Simulation summary

Sr2Pt2In (C2/c, No. 15) / hybrid DFT (HSE06) (remark: doubtful: it includes the strain energy of another functional's geometry) / heat of formation -0.90 eV per atom